formula; case; method; remark; upper limit of the common logarithm of the uptake rate on Ru(0001) divided by that on Ta2O5, 150 °C
bare Ru(0001) versus amorphous Ta2O5 with 4.7 OH per nm²; initial uptake of (2,4-dimethylpentadienyl)(ethylcyclopentadienyl)ruthenium with no inhibitor, precursor at 10 Pa; transition-state theory on r2SCAN+rVV10 (no better than guessing on published processes); "this method missed its lab check on sticking probabilities; first steps on ideal surfaces, not a film's selectivity; one patch of a glass that a learned potential made; the limits are for a further step that takes 1 s or no time; the slab has a lower form; this approach missed its lab check on selectivity; uptake on Ru(0001) may be too high; uptake on Ta2O5 may be too low"; 8.3